Calculated properties

## the reaction SiICH3* → CH3* + SiI* on Si-terminated C49-TiSi2(021) (axes a < c < b)
optB88-vdW//rev-vdW-DF2 results
remark: not checked against measurements
reaction energy E_rxn, non-interacting separate adsorbates: -0.35 eV

## the aqueous cleavage of the In-N bond of In(OH)2(H2O)-NH2 (a cluster model of InN) by HCl, 3 further explicit waters, etchant at 1 mol/L, its parts already together, a path on which the metal first binds the new group
ωB97M-V/C-PCM//B3LYP-D4 results
remark: this method missed its lab check; the change with temperature is unreliable; the metal has fewer neighbors than in many solids, so may react far more easily than its film; the metal may hold too few waters; ωB97M-V's barriers on metals are below measured ones
log10 of the reaction rate per bond in 1/s from the Eyring equation at 80 °C with the preassociated etchant complex at 1 M: 5.0

## monoclinic HfO2, Ag_{i} defect, charge 0, spin 1/2, about C1 symmetry, nucleus: O with 4 Hf at 2.06 to 2.38 Å and 1 Ag at 2.32 Å, 2.32 Å from the atom with the most spin
DD-PBE0 on HSE06 geometries results
remark: this charge is never the stable one
isotropic part of the ¹⁷O hyperfine tensor: -46.8 MHz
electron–nuclear dipolar coupling constant T for ¹⁷O (A∥ = A_iso + 2T): -9.38 MHz
nuclear quadrupole coupling constant of ¹⁷O: 1.04 MHz
integrated spin magnetization in the atom's Voronoi volume: 0.068 electrons

## aqueous Si–N bond breaking in Si(NHSiH3)2(NH2)–NHSiH3 (model cluster for silicon nitride) by the HO2⁻ ion without breaking its O–O bond, 3 further explicit waters, etchant at 1 mol/L, associative path
r²SCAN-D4/SMD//B3LYP-D4 results
remark: this method missed its lab check; ωB97M-V's Si-N barriers are far below those from measured etch rates
overall free-energy barrier ΔG‡ (25 °C, largest climb from the reactants or any earlier minimum): 44.0 kJ mol⁻¹
decadic logarithm of the Eyring–Polanyi rate per bond in s⁻¹ at 25 °C with etchant at 1 mol dm⁻³: 5.1

## amorphous 1:2:1 indium-gallium-zinc oxide, In atom (bonded to 5 O at 2.06 to 2.19 Å), defect-free, quenched sample 5
LAK on r²SCAN geometries results
remark: such values missed their lab check, which had only other elements; a learned potential made the glass
¹¹⁵In C_Q: 326 MHz

## AlN, layered hexagonal, buckling suppressed by constraint, cation-site dopants Sr (4.17%) and Zr (4.17%), stress-free, one quasi-random Al44Sr2Zr2N48 cell
r²SCAN+rVV10 results
average Bader charge per Al atom: 2.52 e
average Bader charge per Sr atom: 1.35 e
average Bader charge per Zr atom: 2.33 e
average Bader charge per N atom: -2.46 e

## ordered Hf0.5Zr0.5O2 [Pc], Sr_{Hf}–H_{i} pair, polar orthorhombic phase, Hf and Zr in alternate (001) planes, charge -1
DFT-r2SCAN results
Hf Bader charge (one atom, 3.0 Å from the defect center): 2.64 e
O Bader charge (one atom, 3.1 Å from the defect center): -1.34 e
O Bader charge (one atom, 3.2 Å from the defect center): -1.35 e
mean Bader charge on 3 O atoms at 3.5 Å from the defect centre: -1.33 e
Zr Bader charge (one atom, 3.8 Å from the defect center): 2.65 e
Hf Bader charge (one atom, 4.1 Å from the defect center): 2.64 e

## amorphous SiO2 with 1.4 free OH per nm², reaction Si* + NbF5(g) → [1 Nb in Si's place, with 1 F adsorbed]* + SiF4(g) at a top Si atom (originally bonded to 4 O), 1.45 nm² cell
ωB97M-V//r²SCAN+rVV10 results
remark: not checked against measurements; a state may be metastable; another Si also takes a fifth neighbour, which the equation doesn't show; one patch of a glass that a learned potential made; the site is in a strained three-membered ring; the surface is metastable, as it has a lower form
ΔE_rxn of the conversion: -1.15 eV

## entrance-channel complex of the gas-phase TiBr4 + GeH3 → TiBr3 + GeH3Br abstraction, doublet
ωB97X-D3(BJ) results
titanium–bromine distance for the bond that the reaction cleaves: 2.30 angstrom
Mayer bond order of the reaction's scissile Ti–Br bond: 1.21
Ge–Br separation for the bond created by the reaction: 3.69 angstrom
Mayer bond order of the new Ge–Br bond made by the reaction: 0.02

## non-crystalline HfSiO4, reaction Si-O + NH3 → Si-NH2 + H-O of one molecule with one Si-O bond, at one 1.62 Å bond picked as typical, with the attacked Si bonded to 4 O, and the leaving O to 2 Si at an angle of 138° to the bond
PBE0-D3(BJ) on r²SCAN+rVV10 geometries results
remark: the same calculation in r2SCAN+rVV10 missed its lab check on reaction energies; a learned potential made the glass; other bonds change too; the search is unsure in glasses with a metal
energy of the product minus that of the free molecule plus the empty glass: 0.62 eV

## otherwise clean Si0.5Ge0.5(001)-(2×1) strained to the Si lattice constant (−2.0%), reaction BCl2* → BCl* + Cl* (decomposition of an adsorbed fragment; the group's Cl moves to a surface Si atom that is two bonds from its site, and its B atom bonds to a surface Ge atom that is two bonds from its site) at the two atoms of one dimer (Si-BCl2 and Si-Cl), 2.36 nm² cell
r²SCAN+rVV10 results
remark: not checked against measurements; a state with two lone dangling bonds may have a lower, spin-polarized form; one random arrangement of the alloy
reaction energy: 0.15 eV

## beta-Ga2O3 [C2/m], Fe_{Ga}–S_{O} pair, charge +2, spin 5/2, on the O site with 3 Ga at a mean 1.91 Å and the Ga site with 6 O at a mean 2.00 Å, about C1 symmetry, nucleus: O with 2 Ga at 1.84 to 1.96 Å and 1 Fe at 1.94 Å, 1.94 Å from the atom with the most spin
DD-PBE0 on HSE06 geometries results
isotropic part of the ¹⁷O hyperfine tensor: -14.0 MHz
electron–nuclear dipolar coupling constant T for ¹⁷O (A∥ = A_iso + 2T): -2.49 MHz
nuclear quadrupole coupling constant of ¹⁷O: 4.54 MHz
integrated spin magnetization in the atom's Voronoi volume: 0.143 electrons

## Hf monomer on Fe(100)
RPBE results
shortest distance to an Fe atom at the most stable adsorption site: 2.53 angstrom
height above the topmost atom of the clean surface at the most stable adsorption site: 1.53 angstrom
q_Bader at the most stable adsorption site: 0.67 e
magnitude of the adatom's Hirshfeld magnetic moment (spin only) at the lowest-energy site: 0.95 Bohr magnetons

## the reaction MoN(PF3)* → MoN* + PF3* on Mo/N-terminated β-Mo2N(001)
harmonic transition-state theory on rev-vdW-DF2 results
remark: this method missed its lab check on barriers; no saddle was found on the path
log10 kb (s⁻¹ per site, unit coverages) at 300 °C: 10.5

## Be at the Σ5 symmetric tilt grain boundary on the (310) plane with [001] tilt axis in fcc Cu, substituting for Cu 2.7 Å from the boundary plane, one solute atom per 0.81 nm²
DFT-r2SCAN results
remark: this method missed its lab check
dopant or impurity segregation energy, bulk Cu substitutional site as zero (negative if trapped): -0.04 eV

## θ-Al2O3 [C2/m], N on O's site next to a vacancy of Al, charge 0, spin 1, on the Al site with 4 O at a mean 1.77 Å and the O site with 3 Al at a mean 1.83 Å, about Cs symmetry
r²SCAN on HSE06 geometries results
remark: such values missed their lab check; not corrected for spin contamination
DSS: 42347 MHz
absolute value of the rhombic ZFS parameter E (spin-spin part): 280 MHz

## amorphous InGaO_x (In/Ga = 2/1), Ga atom (bonded to 5 O; 2.06 Å from the defect) at an O vacancy with one H 4.4 Å away (charge +1; as H on metal; the missing O was bonded to 1 In and 2 Ga; the metals nearest to the vacant site are Ga at 2.1 Å, Ga at 2.5 Å, In at 2.7 Å, In at 3.1 Å and Ga at 3.2 Å)
DFT-r2SCAN results
remark: such values missed their lab check; a learned potential made the glass; the sign means little, as η is near 1
⁷¹Ga C_Q: -9.6 MHz
EFG asymmetry parameter η: 0.94

## La interstitial in a-GeO2, charge 0, mean over cells' lowest sites
DFT-r2SCAN results
remark: not checked against measurements; a learned potential made the glass; charge or spin leaves the guest in some cells
solution energy relative to bulk La: -5.00 eV
solution energy relative to a free lanthanum atom: -8.93 eV

## gaseous LaMe2(OH), name: hydroxodimethyllanthanum
binary-encounter-Bethe (BEB) theory on G0W0 levels//ωB97X-D3(BJ) results
remark: not checked against measurements
total electron-impact ionization cross section Q_ion(70 eV): 16.2 Å²
total electron-impact ionization cross section Q_ion(100 eV): 15.5 Å²
total electron-impact ionization cross section Q_ion(200 eV): 12.0 Å²
total electron-impact ionization cross section Q_ion(500 eV): 6.93 Å²
total electron-impact ionization cross section Q_ion(1000 eV): 4.17 Å²

## Ga vacancy plus added H near the amorphous HfO2/amorphous InGaZnO4 interface, 1.0 Å into the amorphous InGaZnO4 from interface 1
DFT-HSE06 results
remark: one site in one model; includes a wider rearrangement of the stack; an unsure charge correction; its depth differs with its charge; this method missed its lab check
(+3/+1) charge transition level above the a-InGaZnO4 VBM: 1.29 eV

## unmodified iridium (111), ordered monolayer of the phosphonic acid C6H7O3P (R-PO(OH)2 → RPO3H* + ½ H2, R = phenyl), 5.24 molecules per nm², 2 per cell
BEEF-vdW on rev-vdW-DF2 geometries results
remark: this kind of calculation missed its lab check; such changes were mostly too negative
work function shift ΔΦ on coating: -3.00 eV

## a-In-Ga-Zn-O (In:Ga:Zn = 2:1:3) containing an O_i defect, mean over sites
HISS + transition-state theory with r²SCAN prefactors results
remark: a learned potential made the glass; not checked against measurements; it may sooner change its charge at some sites; a lower hop is often missed
log10 of the excess oxide-ion jump frequency per second via the lowest-barrier path, q = -2, at 100 °C: -0.9
log10 of the excess oxide-ion jump frequency per second via the lowest-barrier path, q = -2, at 250 °C: 3.1
log10 of the excess oxide-ion jump frequency per second via the lowest-barrier path, q = -2, at 400 °C: 5.3

## reaction Cu(iPr-amd)* → Cu(CH3CH(CH2)NC(CH3)NCH(CH3)CH3)* + H* on Al-terminated θ-CuAl2(001) precovered with 0.5 iPr-amd per nm², 1.83 nm² cell, iPr-amd: N,N'-diisopropylacetamidinate
harmonic transition-state theory on r²SCAN+rVV10//rev-vdW-DF2 results
remark: the same calculation in rev-vdW-DF2 missed its lab check on clean surfaces' barriers; the surface itself rearranges; may be too fast, as any rise to the separated fragments isn't counted
log10 of the forward rate constant in s⁻¹ at 200 °C: -2.0
log10 of the forward rate constant in s⁻¹ at 300 °C: 0.4
log10 of the forward rate constant in s⁻¹ at 400 °C: 2.2
log10 of the reactive sticking probability at 300 °C, assuming no blocking by the layer: 0.0

## rhombohedral YOF [R-3m], Se_{O} defect
DFT-r2SCAN results
Se–Y nearest-neighbour bond length for charge -1: 2.57 angstrom
magnitude of the Se displacement from its lattice site for defect charge -1: 0.47 angstrom
Se–Y nearest-neighbour bond length for charge -2: 2.58 angstrom
magnitude of the Se displacement from its lattice site for defect charge -2: 0.48 angstrom
Se–Y nearest-neighbour bond length for charge -3: 2.59 angstrom
magnitude of the Se displacement from its lattice site for defect charge -3: 0.49 angstrom

## the aqueous cleavage of the Si-O bond of SiF2-O in the ring SiF2O(SiH2O) (a cluster model of strained SiO2) by H3PO4, 3 further explicit waters, etchant at 1 mol/L, associative path
LC-ωPBE-D3(BJ)/SMD//B3LYP-D4 results
remark: this method missed its lab check
G_rel of the reactant complex (RC) at 25 °C, with the infinitely separated reactants set to zero: 23.8 kJ mol⁻¹
ΔG(INT1, adduct) at 25 °C relative to separated reactants: -12.4 kJ mol⁻¹
relative Gibbs energy of TS2 (2 H transfers, 25 °C, separated reactants = 0): -12.0 kJ mol⁻¹
ΔG(separated reactants → adduct Int2) at 25 °C: -31.0 kJ mol⁻¹
ΔG‡ of TS3 for Si–O formation with H transfer at 25 °C, measured from the separated reactants: 14.8 kJ mol⁻¹
free energy of adduct intermediate IM3 with respect to the isolated reactants at 25 °C: -23.6 kJ mol⁻¹

## diffusion of the Si vacancy along the coincidence interface of Si-terminated CoSi2(111) with Si-terminated 3C-SiC(111), matched at 9:13 surface cells, rotated by 13.9°, SiC strained by 1.5% and 1.5%
RPBE results
remark: the same calculation in r2SCAN missed its lab check; an idealized interface
migration barrier in the easiest direction minus the bulk's, plus the segregation energy: -0.84 eV

## GaAs, N_{As}–H_{i} pair, net spin 1 μB at charge 0 and 0 μB at charge -1, in a metastable form at charge 0
DFT-r2SCAN results
remark: one vibration describes it poorly; the carrier changes its orbital on the way; from an extrapolated curve; such barriers missed their lab check, and real ones can be far lower
Marcus barrier height for electron trapping at the defect with charge 0: 0.03 eV
classical hole capture barrier at charge -1 from the configuration coordinate diagram: 0.06 eV
Marcus barrier for hole capture in charge state -1: 0.01 eV

## ordered AlSb0.75As0.25 [P-43m], S_{Sb} defect, an ordered alloy, with the pure elements as reservoirs
DFT-HSE06 results
remark: not checked against measurements
formation energy (EF = Eg/2): -0.70 eV
energetically most favorable charge state, Fermi level halfway between VBM and CBM: 1 e
energy of formation for net charge +1 with the electron chemical potential at the VBM: -1.41 eV

## Ti2AlC [P63/mmc], MAX-phase structure, in tension along [10-10], other stresses relaxed
DFT-r2SCAN results
remark: past the first instability in r2SCAN
min. Ti-C distance at max. stress (neighbors defined at zero strain): 2.09 angstrom
largest separation of initially neighbouring titanium and carbon atoms at the highest stress reached: 2.46 angstrom
shortest Al–Al bond length at peak stress among bonds present in the unstrained crystal: 2.98 angstrom
d_max(Al–Al) at peak stress over the neighbour pairs of the undeformed lattice: 3.51 angstrom
min. Ti-Al distance at max. stress (neighbors defined at zero strain): 2.92 angstrom
largest separation of initially neighbouring titanium and aluminum atoms at the highest stress reached: 2.95 angstrom

## Si, B_{Si}–Cr_{i} pair, net spin 4 μB at charge +1 and 5 μB at charge 0
DD-r²SCAN results
remark: such values missed their lab check
ΔE_rel at q = +1, initial geometry q = 0: 0.03 eV
Huang–Rhys factor in charge state +1, starting from the geometry of charge state 0: 1.2
ħΩ (charge +1, +1/0 configuration coordinate): 24 meV
ΔE_rel at q = 0, initial geometry q = +1: 0.03 eV
Huang–Rhys factor in charge state 0, starting from the geometry of charge state +1: 1.2
ħΩ (charge 0, +1/0 configuration coordinate): 24 meV

## Si-O bond breaking by F⁻(aq) in SiO2 modeled as a SiF3-OSiH3 cluster, 6 further explicit waters, etchant at 1 mol/L, associative path
ωB97M-V/SMD//B3LYP-D4 results
remark: this method missed its lab check; no saddle was found, so a constrained structure stands in for it
activation free energy from the separated reactants to the first transition state (Si–F bond formation) at 25 °C: 15.2 kJ mol⁻¹

## dissociation of adsorbed HCOOH to adsorbed HCO and OH on the Ru(0001) surface with C2H5 preadsorbed at a coverage of 4.9 nm⁻², 1.02 nm² cell
harmonic transition-state theory on RPBE//rev-vdW-DF2 results
remark: the layer has a lower arrangement that the search missed; the search may have missed a lower arrangement of the layer; the reactant is unbound in this method, so this means little
log10 of the forward rate constant in s⁻¹ at 200 °C: 4.6
log10 of the forward rate constant in s⁻¹ at 300 °C: 6.0
log10 of the forward rate constant in s⁻¹ at 400 °C: 6.9